Computed values

Crystal  Space group  Theory  Result
CaLa2Au3  P4/mmm  r²SCAN  mean Bader basin volume V_Bader of Ca 14.6 Å3; mean Bader basin volume V_Bader of La 22.3 Å3; mean Bader basin volume V_Bader of Au 32.1 Å3
V4O5F7  P21, No. 4  r2SCAN+U  mean Bader basin volume V_Bader of V 6.9 Å3; mean Bader basin volume V_Bader of O 14.5 Å3; mean Bader basin volume V_Bader of F 13.6 Å3
Bi3LiO4Br2  Amm2, No. 38  r²SCAN  mean Bader basin volume V_Bader of Li 3.8 Å3; mean Bader basin volume V_Bader of Bi 19.8 Å3; mean Bader basin volume V_Bader of O 14.4 Å3; mean Bader basin volume V_Bader of Br 35.2 Å3
sodium thallium indium chloride (NaTl3In2Cl6)  C2/m, No. 12  r2SCAN+rVV10  mean Bader basin volume V_Bader of Na 9.4 Å3; mean Bader basin volume V_Bader of Tl 30.5 Å3; mean Bader basin volume V_Bader of In 28.5 Å3; mean Bader basin volume V_Bader of Cl 31.4 Å3
radium cerium manganese oxide (RaCe2Mn2O7)  I4/mmm, No. 139  r2SCAN+U  mean Bader basin volume V_Bader of Ra 23.5 Å3; mean Bader basin volume V_Bader of Ce 17.4 Å3; mean Bader basin volume V_Bader of Mn 7.9 Å3; mean Bader basin volume V_Bader of O 12.7 Å3
iron nickel phosphide (Fe3Ni3P2)  C2, No. 5  r²SCAN  mean Bader basin volume V_Bader of Fe 10.4 Å3; mean Bader basin volume V_Bader of Ni 10.5 Å3; mean Bader basin volume V_Bader of P 13.2 Å3
Cd5Te4Se  P3m1  r2SCAN+rVV10  mean Bader basin volume V_Bader of Cd 24.0 Å3; mean Bader basin volume V_Bader of Te 43.9 Å3; mean Bader basin volume V_Bader of Se 37.2 Å3
gold sulfide (Au2S)  Pn-3m, No. 224  r²SCAN  mean Bader basin volume V_Bader of Au 27.5 Å3; mean Bader basin volume V_Bader of S 18.5 Å3
chromium tungsten oxide (CrWO4)  Cmmm, No. 65  r2SCAN+U  mean Bader basin volume V_Bader of Cr 7.8 Å3; mean Bader basin volume V_Bader of W 9.7 Å3; mean Bader basin volume V_Bader of O 11.7 Å3
La2Mg4IrCu  Amm2  r²SCAN  mean Bader basin volume V_Bader of La 26.6 Å3; mean Bader basin volume V_Bader of Mg 12.5 Å3; mean Bader basin volume V_Bader of Ir 45.0 Å3; mean Bader basin volume V_Bader of Cu 36.4 Å3
silver chromium fluoride (Ag7CrF12)  R-3, No. 148  r2SCAN+U  mean Bader basin volume V_Bader of Ag 17.5 Å3; mean Bader basin volume V_Bader of Cr 7.2 Å3; mean Bader basin volume V_Bader of F 13.5 Å3
ytterbium rhodium germanide (Yb3Rh4Ge13)  Pm-3n, No. 223  r²SCAN  mean Bader basin volume V_Bader of Yb 15.2 Å3; mean Bader basin volume V_Bader of Rh 18.3 Å3; mean Bader basin volume V_Bader of Ge 18.5 Å3
BaInIO6  P312  r²SCAN  mean Bader basin volume V_Bader of Ba 26.3 Å3; mean Bader basin volume V_Bader of In 12.1 Å3; mean Bader basin volume V_Bader of I 8.5 Å3; mean Bader basin volume V_Bader of O 16.2 Å3
iron tin ruthenium oxide (FeSnRuO6)  P42nm, No. 102  r2SCAN+U  mean Bader basin volume V_Bader of Fe 7.6 Å3; mean Bader basin volume V_Bader of Sn 9.8 Å3; mean Bader basin volume V_Bader of Ru 9.8 Å3; mean Bader basin volume V_Bader of O 12.1 Å3
AlGaCdTeS3  P1, No. 1  r2SCAN+rVV10  mean Bader basin volume V_Bader of Cd 20.9 Å3; mean Bader basin volume V_Bader of Ga 13.7 Å3; mean Bader basin volume V_Bader of Al 5.9 Å3; mean Bader basin volume V_Bader of Te 40.6 Å3; mean Bader basin volume V_Bader of S 31.0 Å3
silver tantalum sulfide (Ag3TaS4)  P-43m, No. 215  r2SCAN+rVV10  mean Bader basin volume V_Bader of Ag 22.9 Å3; mean Bader basin volume V_Bader of Ta 13.7 Å3; mean Bader basin volume V_Bader of S 30.7 Å3